{"formula": "amorphous Hf70Sr19Zr11 oxide", "xc": "r2SCAN", "remark": "a learned potential made the glass", "low-frequency dielectric constant": 17.2}
{"formula": "amorphous Zn0.41In0.36Ga0.16Si0.07Ox", "xc": "r²SCAN+rVV10", "remark": "a learned potential made the glass", "density (d) [g/cc]": 5.847, "Young's modulus E [GPa]": 107, "average cation coordination": 4.80, "bond length (mean) [Å]": 2.028, "formation energy per atom [eV per atom]": -1.84}
{"formula": "amorphous Ge34Te37Se29", "xc": "r2SCAN", "remark": "a learned potential made the glass", "low-frequency dielectric constant": 18.9}
{"formula": "amorphous Al0.54Si0.37Ta0.09Ox", "xc": "r2SCAN", "remark": "a learned potential made the glass", "formation energy per atom [eV per atom]": -3.002}
{"formula": "amorphous HfAlOx (Hf:Al = 77:23)", "xc": "r²SCAN with HSE06's shift", "remark": "a learned potential made the glass", "calculated Tauc-plot optical bandgap [eV]": 5.55, "RI at 633 nm": 2.021}
{"formula": "amorphous Hf69Al17Y14 oxynitride with 50% N", "xc": "r2SCAN", "remark": "a learned potential made the glass", "low-frequency dielectric constant": 21.9}
{"formula": "amorphous Si0.74Sr0.13Y0.13Ox", "xc": "r2SCAN", "remark": "a learned potential made the glass", "low-frequency dielectric constant": 6.74}
{"formula": "amorphous Ge–Si–Te–Se (44 at.% Ge, 23 at.% Si, 20 at.% Te and 13 at.% Se)", "xc": "r²SCAN with HSE06's shift", "remark": "a learned potential made the glass", "RI at 1550 nm": 4.174}
{"formula": "amorphous Zn0.73Ge0.27Ox", "xc": "r²SCAN+rVV10", "remark": "a learned potential made the glass", "density (d) [g/cc]": 5.221, "Young's modulus E [GPa]": 86.4, "average cation coordination": 4.29, "bond length (mean) [Å]": 1.934, "formation energy per atom [eV per atom]": -1.65}
{"formula": "amorphous AlHfOx (Al:Hf = 93:7)", "xc": "r²SCAN+rVV10", "remark": "a learned potential made the glass", "density (d) [g/cc]": 3.782, "Young's modulus E [GPa]": 158, "average cation coordination": 4.69, "bond length (mean) [Å]": 1.839, "formation energy per atom [eV per atom]": -3.25}
{"formula": "amorphous Si-Mg-Zr-O-N (cation ratio Si:Mg:Zr = 58:37:5, N/(N+O) = 0.22)", "xc": "r2SCAN", "remark": "a learned potential made the glass", "low-frequency dielectric constant": 8.08}
{"formula": "amorphous Hf36Zr35Al29 oxide", "xc": "r²SCAN with HSE06's shift", "remark": "a learned potential made the glass", "calculated Tauc-plot optical bandgap [eV]": 5.37, "RI at 633 nm": 2.010}